Relaxed structures from a DFT study of the etch step (*GeH)(*Si)2Si(OH) + H2O(g) → (*Si)2Si(OH)2 + *GeH2 (H2O breaking the Si-Ge dimer bond) on Si0.5Ge0.5(100), with OH on each dimer's Si and H on its Ge, on alternate sides of the row

They can include metastable forms and reference structures, such as a clean host or a free molecule. Learned potentials proposed many of the starting structures, and made any amorphous part.

A slab (Ge28H26O5Si28), relaxed in r2SCAN+rVV10 with the first 32 atoms held:
87
Lattice="11.0667 0 0 0 11.0667 0 0 0 27.5" pbc="T T F"
H 3.598 0.842 6.015
H 9.121 0.841 6.005
H 4.704 1.916 6.021
H 10.257 1.954 6.036
H 0.807 3.582 6.037
H 6.372 3.599 6.017
H 1.93 4.685 6.029
H 7.483 4.721 6.046
H 9.133 6.326 6.044
H 3.584 6.371 6
H 4.724 7.489 6.036
H 10.237 7.505 6.044
H 0.831 9.102 6.049
H 6.342 9.119 6.042
H 1.928 10.234 6.017
H 7.467 10.225 6.018
Ge 2.767 0 6.959
Ge 8.3 0 6.959
Si 0 2.767 6.959
Ge 5.533 2.767 6.959
Ge 2.767 5.533 6.959
Si 8.3 5.533 6.959
Si 0 8.3 6.959
Si 5.533 8.3 6.959
Si 1.383 1.383 8.343
Ge 6.917 1.383 8.343
Si 4.15 4.15 8.343
Ge 9.683 4.15 8.343
Si 1.383 6.917 8.343
Si 6.917 6.917 8.343
Ge 4.15 9.683 8.343
Ge 9.683 9.683 8.343
Si 2.724 2.808 9.675
Si 0.046 5.516 9.703
Ge 5.539 5.528 9.722
Ge 2.757 8.277 9.74
Si 8.255 8.306 9.689
Si 5.546 11.05 9.715
Ge 0 0.042 9.76
Ge 8.334 2.74 9.786
Ge 4.114 1.385 10.99
Ge 9.659 6.903 10.99
Si 1.364 4.131 11.129
Si 6.936 4.156 11.067
Si 1.402 9.7 11.056
Si 9.713 1.394 11.224
Ge 4.172 6.921 11.215
Ge 6.904 9.671 11.169
Ge 5.542 2.762 12.376
Si 8.277 5.542 12.368
Ge 11.058 8.325 12.364
Si 2.769 11.054 12.366
Ge 8.332 0 12.636
Si 0.036 2.76 12.568
Ge 2.734 5.495 12.596
Si 5.535 8.313 12.641
Si 1.451 1.295 13.822
Ge 9.635 4.222 13.849
Si 4.088 9.776 13.847
Ge 4.215 4.081 13.934
Si 6.987 6.856 13.852
Ge 1.302 6.979 13.921
Si 9.786 9.627 13.904
Ge 6.814 1.415 13.963
Ge 3.252 2.189 15.14
Si 6.055 5.084 15.1
Si 10.551 6.016 15.125
Ge 8.842 7.772 15.086
Ge 2.269 8.873 15.119
Si 0.518 10.59 15.093
Si 4.973 0.449 15.169
Ge 7.771 3.319 15.156
H 2.816 2.554 16.569
H 8.173 3.006 16.61
O 5.66 5.642 16.635
H 8.49 8.128 16.552
H 2.653 8.527 16.569
O 5.282 0.04 16.724
O 10.871 5.483 16.662
O 0.207 10.955 16.681
H 6.703 8.381 16.835
O 5.741 8.454 16.848
H 10.729 0.66 16.86
H 5.441 7.533 16.892
H 5.345 10.145 16.896
H 5.305 4.989 17.244
H 0.164 6.125 17.279

A slab (Ge28H26O5Si28), relaxed in r2SCAN+rVV10 with the first 32 atoms held:
87
Lattice="11.0667 0 0 0 11.0667 0 0 0 27.5" pbc="T T F"
H 3.598 0.842 6.015
H 9.121 0.841 6.005
H 4.704 1.916 6.021
H 10.257 1.954 6.036
H 0.807 3.582 6.037
H 6.372 3.599 6.017
H 1.93 4.685 6.029
H 7.483 4.721 6.046
H 9.133 6.326 6.044
H 3.584 6.371 6
H 4.724 7.489 6.036
H 10.237 7.505 6.044
H 0.831 9.102 6.049
H 6.342 9.119 6.042
H 1.928 10.234 6.017
H 7.467 10.225 6.018
Ge 2.767 0 6.959
Ge 8.3 0 6.959
Si 0 2.767 6.959
Ge 5.533 2.767 6.959
Ge 2.767 5.533 6.959
Si 8.3 5.533 6.959
Si 0 8.3 6.959
Si 5.533 8.3 6.959
Si 1.383 1.383 8.343
Ge 6.917 1.383 8.343
Si 4.15 4.15 8.343
Ge 9.683 4.15 8.343
Si 1.383 6.917 8.343
Si 6.917 6.917 8.343
Ge 4.15 9.683 8.343
Ge 9.683 9.683 8.343
Si 2.724 2.808 9.673
Si 0.047 5.517 9.704
Ge 5.539 5.527 9.722
Ge 2.753 8.278 9.74
Si 8.259 8.305 9.687
Si 5.548 11.051 9.715
Ge 11.063 0.044 9.762
Ge 8.334 2.737 9.785
Ge 4.116 1.388 10.988
Ge 9.663 6.907 10.992
Si 1.363 4.126 11.127
Si 6.939 4.154 11.066
Si 1.393 9.698 11.059
Si 9.712 1.396 11.23
Ge 4.167 6.92 11.21
Ge 6.912 9.674 11.165
Ge 5.54 2.767 12.381
Si 8.285 5.538 12.362
Ge 11.046 8.333 12.38
Si 2.761 11.061 12.355
Si 0.034 2.762 12.573
Ge 2.73 5.492 12.593
Si 5.546 8.308 12.622
Ge 8.34 11.061 12.648
Si 1.433 1.28 13.821
Si 6.984 6.841 13.834
Si 4.089 9.766 13.815
Ge 4.218 4.091 13.938
Ge 9.636 4.226 13.857
Ge 1.295 6.972 13.915
Si 9.776 9.622 13.943
Ge 6.831 1.427 13.969
Si 4.944 0.472 15.109
Ge 3.225 2.206 15.117
Si 6.045 5.087 15.117
Si 10.541 6.028 15.136
Ge 8.802 7.77 15.111
Ge 2.278 8.864 15.092
Si 0.517 10.581 15.121
Ge 7.773 3.335 15.167
H 2.69 8.513 16.535
H 2.824 2.566 16.557
H 8.179 3.007 16.614
O 5.558 5.526 16.643
H 8.367 8.116 16.551
O 5.143 0.067 16.729
O 10.888 5.503 16.668
O 0.169 10.963 16.68
H 5.849 10.515 16.937
H 6.234 5.899 17.215
H 0.36 6.083 17.214
H 0.969 11.04 17.242
H 3.43 11.017 17.658
O 2.571 0.082 18.094
H 2.634 0.967 18.463

A slab (Ge28H26O5Si28), relaxed in r2SCAN+rVV10 with the first 32 atoms held:
87
Lattice="11.0667 0 0 0 11.0667 0 0 0 27.5" pbc="T T F"
H 3.598 0.842 6.015
H 9.121 0.841 6.005
H 4.704 1.916 6.021
H 10.257 1.954 6.036
H 0.807 3.582 6.037
H 6.372 3.599 6.017
H 1.93 4.685 6.029
H 7.483 4.721 6.046
H 9.133 6.326 6.044
H 3.584 6.371 6
H 4.724 7.489 6.036
H 10.237 7.505 6.044
H 0.831 9.102 6.049
H 6.342 9.119 6.042
H 1.928 10.234 6.017
H 7.467 10.225 6.018
Ge 2.767 0 6.959
Ge 8.3 0 6.959
Si 0 2.767 6.959
Ge 5.533 2.767 6.959
Ge 2.767 5.533 6.959
Si 8.3 5.533 6.959
Si 0 8.3 6.959
Si 5.533 8.3 6.959
Si 1.383 1.383 8.343
Ge 6.917 1.383 8.343
Si 4.15 4.15 8.343
Ge 9.683 4.15 8.343
Si 1.383 6.917 8.343
Si 6.917 6.917 8.343
Ge 4.15 9.683 8.343
Ge 9.683 9.683 8.343
Si 2.724 2.806 9.673
Si 0.047 5.518 9.704
Ge 5.538 5.529 9.721
Ge 2.753 8.277 9.741
Si 8.257 8.305 9.687
Si 5.548 11.051 9.715
Ge -0.001 0.043 9.762
Ge 8.334 2.737 9.785
Ge 4.116 1.386 10.99
Ge 9.662 6.907 10.992
Si 1.364 4.126 11.127
Si 6.937 4.157 11.063
Si 1.396 9.698 11.06
Si 9.713 1.394 11.227
Ge 4.167 6.92 11.213
Ge 6.91 9.672 11.166
Ge 5.536 2.775 12.378
Si 8.283 5.539 12.36
Ge 11.045 8.335 12.379
Si 2.768 11.055 12.361
Si 0.034 2.761 12.569
Ge 2.731 5.491 12.594
Si 5.544 8.307 12.629
Ge 8.341 11.06 12.643
Si 1.438 1.281 13.816
Si 6.985 6.84 13.837
Si 4.094 9.767 13.834
Ge 4.214 4.091 13.945
Ge 9.634 4.224 13.85
Ge 1.293 6.971 13.912
Si 9.775 9.622 13.944
Ge 6.833 1.433 13.954
Si 4.958 0.487 15.108
Ge 3.222 2.202 15.123
Si 6.045 5.086 15.12
Si 10.54 6.021 15.131
Ge 8.804 7.766 15.113
Ge 2.267 8.867 15.094
Si 0.507 10.596 15.119
Ge 7.773 3.334 15.164
H 2.676 8.474 16.533
H 2.822 2.527 16.57
H 8.181 2.999 16.608
O 5.557 5.524 16.646
H 8.372 8.115 16.553
O 5.194 0.133 16.732
O 10.884 5.479 16.658
O 0.139 11.011 16.667
H 5.994 10.722 16.968
H 0.931 0.118 17.216
H 6.241 5.841 17.242
H 0.413 6.012 17.191
H 3.458 0.158 17.693
O 2.578 11.017 18.046
H 2.619 10.069 18.207

A slab (Ge28H26O5Si28), relaxed in r2SCAN+rVV10 with the first 32 atoms held:
87
Lattice="11.0667 0 0 0 11.0667 0 0 0 27.5" pbc="T T F"
H 3.598 0.842 6.015
H 9.121 0.841 6.005
H 4.704 1.916 6.021
H 10.257 1.954 6.036
H 0.807 3.582 6.037
H 6.372 3.599 6.017
H 1.93 4.685 6.029
H 7.483 4.721 6.046
H 9.133 6.326 6.044
H 3.584 6.371 6
H 4.724 7.489 6.036
H 10.237 7.505 6.044
H 0.831 9.102 6.049
H 6.342 9.119 6.042
H 1.928 10.234 6.017
H 7.467 10.225 6.018
Ge 2.767 0 6.959
Ge 8.3 0 6.959
Si 0 2.767 6.959
Ge 5.533 2.767 6.959
Ge 2.767 5.533 6.959
Si 8.3 5.533 6.959
Si 0 8.3 6.959
Si 5.533 8.3 6.959
Si 1.383 1.383 8.343
Ge 6.917 1.383 8.343
Si 4.15 4.15 8.343
Ge 9.683 4.15 8.343
Si 1.383 6.917 8.343
Si 6.917 6.917 8.343
Ge 4.15 9.683 8.343
Ge 9.683 9.683 8.343
Si 2.722 2.809 9.675
Si 0.05 5.512 9.704
Ge 5.539 5.528 9.723
Ge 2.755 8.277 9.74
Si 8.259 8.303 9.686
Si 5.543 11.053 9.715
Ge 0 0.045 9.761
Ge 8.334 2.74 9.786
Ge 4.112 1.392 10.992
Ge 9.663 6.898 10.987
Si 1.366 4.126 11.137
Si 6.94 4.158 11.068
Si 1.398 9.699 11.057
Si 9.72 1.403 11.226
Ge 4.16 6.913 11.213
Ge 6.907 9.672 11.158
Ge 5.532 2.779 12.379
Si 8.29 5.536 12.369
Ge 11.059 8.316 12.363
Si 2.761 11.061 12.366
Ge 8.339 0.002 12.621
Si 0.035 2.765 12.588
Ge 2.727 5.49 12.612
Si 5.539 8.305 12.615
Si 1.449 1.29 13.846
Si 6.979 6.846 13.825
Si 4.093 9.766 13.818
Ge 6.831 1.43 13.937
Ge 9.646 4.236 13.881
Ge 1.278 6.961 13.933
Si 9.771 9.616 13.891
Ge 4.213 4.081 13.961
Si 5.002 0.429 15.114
Si 6.043 5.099 15.119
Ge 8.785 7.795 15.089
Ge 2.288 8.852 15.092
Si 0.52 10.551 15.072
Ge 3.267 2.169 15.153
Ge 7.763 3.333 15.155
Si 10.509 6.058 15.175
H 8.355 8.169 16.522
H 2.719 8.544 16.538
H 2.848 2.506 16.594
H 8.156 2.985 16.606
O 5.581 5.55 16.646
O 5.368 10.917 16.627
O 10.808 5.655 16.739
O 0.179 10.829 16.694
H 10.736 0.55 16.904
H 6.148 6.18 17.099
H 5.727 0.481 17.256
H 10.931 6.45 17.296
H 11.021 9.028 17.616
O 0.198 8.151 17.953
H 1.151 8.214 18.07

A slab (Ge28H26O5Si28), relaxed in r2SCAN+rVV10 with the first 32 atoms held:
87
Lattice="11.0667 0 0 0 11.0667 0 0 0 27.5" pbc="T T F"
H 3.598 0.842 6.015
H 9.121 0.841 6.005
H 4.704 1.916 6.021
H 10.257 1.954 6.036
H 0.807 3.582 6.037
H 6.372 3.599 6.017
H 1.93 4.685 6.029
H 7.483 4.721 6.046
H 9.133 6.326 6.044
H 3.584 6.371 6
H 4.724 7.489 6.036
H 10.237 7.505 6.044
H 0.831 9.102 6.049
H 6.342 9.119 6.042
H 1.928 10.234 6.017
H 7.467 10.225 6.018
Ge 2.767 0 6.959
Ge 8.3 0 6.959
Si 0 2.767 6.959
Ge 5.533 2.767 6.959
Ge 2.767 5.533 6.959
Si 8.3 5.533 6.959
Si 0 8.3 6.959
Si 5.533 8.3 6.959
Si 1.383 1.383 8.343
Ge 6.917 1.383 8.343
Si 4.15 4.15 8.343
Ge 9.683 4.15 8.343
Si 1.383 6.917 8.343
Si 6.917 6.917 8.343
Ge 4.15 9.683 8.343
Ge 9.683 9.683 8.343
Si 2.73 2.788 9.675
Si 0.043 5.529 9.703
Ge 5.536 5.531 9.72
Ge 2.757 8.274 9.743
Si 8.279 8.297 9.686
Si 5.532 11.057 9.714
Ge 11.063 0.046 9.762
Ge 8.332 2.741 9.786
Ge 4.096 1.364 11.032
Ge 9.692 6.928 11.032
Si 1.359 4.12 11.092
Si 6.935 4.162 11.062
Si 1.397 9.7 11.057
Ge 6.917 9.677 11.116
Si 9.713 1.399 11.228
Ge 4.162 6.913 11.219
Ge 5.526 2.782 12.377
Si 8.282 5.55 12.361
Ge 0.022 8.373 12.439
Si 2.721 11.025 12.42
Si 0.042 2.782 12.552
Ge 2.713 5.453 12.573
Si 5.58 8.32 12.582
Ge 8.313 11.059 12.606
Si 1.425 1.323 13.843
Ge 9.631 4.231 13.844
Si 6.98 6.851 13.832
Si 4.145 9.753 13.816
Ge 6.828 1.437 13.931
Ge 1.292 6.916 13.928
Si 9.729 9.642 13.929
Ge 4.213 4.093 13.954
Si 5.006 0.443 15.123
Ge 3.26 2.183 15.145
Ge 7.762 3.333 15.141
Si 6.069 5.084 15.117
Ge 8.78 7.789 15.12
Si 10.999 0.088 15.214
Si 10.499 6.03 15.154
Ge 2.983 8.156 15.159
H 4.046 7.114 15.559
O 9.856 1.11 15.822
H 10.152 1.753 16.474
H 2.517 8.684 16.532
H 1.476 10.02 16.457
O 0.667 10.536 16.547
H 2.849 2.519 16.589
H 8.112 3.055 16.612
H 8.359 8.135 16.558
O 5.365 10.925 16.634
O 5.821 5.432 16.72
O 10.819 5.477 16.684
H 5.231 6.167 16.91
H 5.875 0.431 17.213
H 10.893 6.133 17.381

A slab (Ge28H26O5Si28), relaxed in r2SCAN+rVV10 with the first 32 atoms held:
87
Lattice="11.0667 0 0 0 11.0667 0 0 0 27.5" pbc="T T F"
H 3.598 0.842 6.015
H 9.121 0.841 6.005
H 4.704 1.916 6.021
H 10.257 1.954 6.036
H 0.807 3.582 6.037
H 6.372 3.599 6.017
H 1.93 4.685 6.029
H 7.483 4.721 6.046
H 9.133 6.326 6.044
H 3.584 6.371 6
H 4.724 7.489 6.036
H 10.237 7.505 6.044
H 0.831 9.102 6.049
H 6.342 9.119 6.042
H 1.928 10.234 6.017
H 7.467 10.225 6.018
Ge 2.767 0 6.959
Ge 8.3 0 6.959
Si 0 2.767 6.959
Ge 5.533 2.767 6.959
Ge 2.767 5.533 6.959
Si 8.3 5.533 6.959
Si 0 8.3 6.959
Si 5.533 8.3 6.959
Si 1.383 1.383 8.343
Ge 6.917 1.383 8.343
Si 4.15 4.15 8.343
Ge 9.683 4.15 8.343
Si 1.383 6.917 8.343
Si 6.917 6.917 8.343
Ge 4.15 9.683 8.343
Ge 9.683 9.683 8.343
Si 2.731 2.787 9.676
Si 0.042 5.53 9.7
Ge 5.533 5.534 9.722
Ge 2.757 8.274 9.744
Si 8.281 8.295 9.688
Si 5.534 11.055 9.712
Ge 11.064 0.045 9.764
Ge 8.331 2.742 9.784
Ge 4.097 1.357 11.031
Ge 9.696 6.928 11.035
Si 1.361 4.127 11.087
Si 6.936 4.165 11.06
Si 1.397 9.697 11.06
Ge 6.911 9.67 11.116
Si 9.711 1.4 11.224
Ge 4.162 6.917 11.226
Ge 5.526 2.782 12.369
Si 8.281 5.554 12.361
Ge 0.029 8.367 12.448
Si 2.73 11.015 12.423
Si 0.035 2.795 12.539
Ge 2.699 5.467 12.577
Si 5.577 8.324 12.596
Ge 8.307 11.056 12.597
Si 1.427 1.34 13.808
Ge 9.637 4.242 13.842
Si 6.985 6.853 13.839
Si 4.131 9.738 13.846
Ge 6.823 1.434 13.926
Ge 4.215 4.104 13.937
Si 9.718 9.64 13.921
Ge 1.304 6.933 13.961
Si 4.992 0.452 15.12
Ge 3.255 2.196 15.121
Ge 7.77 3.333 15.133
Si 6.067 5.08 15.118
Ge 8.786 7.789 15.134
Si 11.051 0.061 15.155
Si 10.507 6.04 15.171
Ge 3.025 8.113 15.209
H 4.124 7.031 15.357
O 10.161 1.23 15.921
O 0.781 10.187 16.251
H 9.421 0.945 16.465
H 2.835 2.521 16.571
H 8.129 3.024 16.6
H 8.354 8.148 16.564
H 2.692 8.515 16.641
O 5.802 5.409 16.721
O 10.808 5.614 16.742
O 5.333 10.984 16.658
H 1.464 10.599 16.788
H 10.987 4.685 16.909
H 5.193 6.132 16.904
H 5.613 0.584 17.29

A slab (Ge28H26O5Si28), relaxed in r2SCAN+rVV10 with the first 32 atoms held:
87
Lattice="11.0667 0 0 0 11.0667 0 0 0 27.5" pbc="T T F"
H 3.598 0.842 6.015
H 9.121 0.841 6.005
H 4.704 1.916 6.021
H 10.257 1.954 6.036
H 0.807 3.582 6.037
H 6.372 3.599 6.017
H 1.93 4.685 6.029
H 7.483 4.721 6.046
H 9.133 6.326 6.044
H 3.584 6.371 6
H 4.724 7.489 6.036
H 10.237 7.505 6.044
H 0.831 9.102 6.049
H 6.342 9.119 6.042
H 1.928 10.234 6.017
H 7.467 10.225 6.018
Ge 2.767 0 6.959
Ge 8.3 0 6.959
Si 0 2.767 6.959
Ge 5.533 2.767 6.959
Ge 2.767 5.533 6.959
Si 8.3 5.533 6.959
Si 0 8.3 6.959
Si 5.533 8.3 6.959
Si 1.383 1.383 8.343
Ge 6.917 1.383 8.343
Si 4.15 4.15 8.343
Ge 9.683 4.15 8.343
Si 1.383 6.917 8.343
Si 6.917 6.917 8.343
Ge 4.15 9.683 8.343
Ge 9.683 9.683 8.343
Si 2.73 2.788 9.676
Si 0.044 5.528 9.703
Ge 5.536 5.53 9.72
Ge 2.757 8.274 9.743
Si 8.279 8.297 9.686
Si 5.532 11.058 9.714
Ge 11.064 0.046 9.762
Ge 8.333 2.74 9.786
Ge 4.096 1.365 11.034
Ge 9.692 6.927 11.03
Si 1.359 4.118 11.093
Si 6.936 4.162 11.063
Si 1.4 9.701 11.056
Ge 6.916 9.676 11.116
Si 9.715 1.4 11.228
Ge 4.162 6.911 11.22
Ge 5.525 2.786 12.379
Si 8.283 5.551 12.361
Ge 0.022 8.373 12.435
Si 2.723 11.025 12.423
Si 0.042 2.782 12.555
Ge 2.714 5.45 12.576
Si 5.577 8.32 12.582
Ge 8.314 11.057 12.603
Si 1.424 1.32 13.845
Ge 9.64 4.242 13.846
Si 6.978 6.851 13.829
Si 4.145 9.752 13.82
Ge 6.829 1.435 13.927
Ge 1.301 6.925 13.924
Si 9.728 9.637 13.926
Ge 4.21 4.09 13.963
Si 5.011 0.442 15.126
Ge 7.767 3.335 15.131
Si 6.07 5.083 15.116
Ge 8.776 7.785 15.118
Si 10.995 0.082 15.212
Ge 3.258 2.177 15.152
Si 10.521 6.052 15.156
Ge 2.983 8.16 15.168
H 4.041 7.114 15.568
O 9.855 1.113 15.813
H 10.146 1.701 16.516
H 2.512 8.692 16.535
H 1.412 9.955 16.485
H 2.847 2.511 16.596
H 8.119 3.064 16.608
H 8.354 8.135 16.555
O 0.654 10.548 16.555
O 5.382 10.934 16.637
O 5.847 5.429 16.724
O 10.984 5.646 16.695
H 5.268 6.17 16.927
H 6 0.386 17.159
H 10.28 5.474 17.327

A slab (Ge28H26O5Si28), relaxed in r2SCAN+rVV10 with the first 32 atoms held:
87
Lattice="11.0667 0 0 0 11.0667 0 0 0 27.5" pbc="T T F"
H 3.598 0.842 6.015
H 9.121 0.841 6.006
H 4.704 1.916 6.021
H 10.257 1.954 6.036
H 0.807 3.582 6.037
H 6.372 3.599 6.017
H 1.93 4.685 6.029
H 7.483 4.721 6.046
H 9.133 6.326 6.044
H 3.584 6.371 6
H 4.724 7.488 6.036
H 10.237 7.505 6.044
H 0.831 9.102 6.049
H 6.342 9.119 6.042
H 1.928 10.234 6.017
H 7.467 10.225 6.018
Ge 2.767 0 6.959
Ge 8.3 0 6.959
Si 0 2.767 6.959
Ge 5.533 2.767 6.959
Ge 2.767 5.533 6.959
Si 8.3 5.533 6.959
Si 0 8.3 6.959
Si 5.533 8.3 6.959
Si 1.383 1.383 8.343
Ge 6.917 1.383 8.343
Si 4.15 4.15 8.343
Ge 9.683 4.15 8.343
Si 1.383 6.917 8.343
Si 6.917 6.917 8.343
Ge 4.15 9.683 8.343
Ge 9.683 9.683 8.343
Si 2.731 2.787 9.677
Si 0.043 5.53 9.7
Ge 5.533 5.534 9.722
Ge 2.757 8.274 9.744
Si 8.28 8.296 9.688
Si 5.533 11.055 9.713
Ge 11.064 0.045 9.763
Ge 8.331 2.741 9.784
Ge 4.096 1.357 11.034
Ge 9.696 6.926 11.033
Si 1.361 4.126 11.087
Si 6.936 4.165 11.06
Si 1.398 9.699 11.059
Ge 6.911 9.671 11.116
Si 9.711 1.4 11.224
Ge 4.162 6.916 11.225
Ge 5.526 2.783 12.371
Si 8.281 5.554 12.36
Ge 0.029 8.367 12.443
Si 2.727 11.016 12.427
Si 0.035 2.794 12.539
Ge 2.701 5.465 12.576
Si 5.575 8.325 12.593
Ge 8.308 11.055 12.596
Si 1.422 1.341 13.814
Ge 9.641 4.246 13.84
Si 6.982 6.853 13.835
Si 4.133 9.74 13.846
Ge 6.824 1.433 13.927
Ge 4.212 4.101 13.941
Si 9.716 9.635 13.916
Ge 1.314 6.943 13.952
Si 4.989 0.455 15.121
Ge 3.251 2.194 15.126
Ge 7.772 3.337 15.127
Si 6.067 5.081 15.114
Ge 8.789 7.777 15.125
Si 11.042 0.057 15.153
Si 10.535 6.038 15.157
Ge 3.027 8.118 15.212
H 4.122 7.035 15.367
O 10.127 1.21 15.911
O 0.775 10.194 16.257
H 9.384 0.907 16.442
H 2.839 2.515 16.577
H 8.132 3.039 16.599
H 8.359 8.142 16.556
H 2.681 8.523 16.639
O 5.814 5.413 16.72
O 10.991 5.594 16.685
O 5.331 10.988 16.66
H 1.446 10.62 16.799
H 5.182 6.115 16.903
H 10.41 4.982 17.146
H 5.575 0.596 17.299
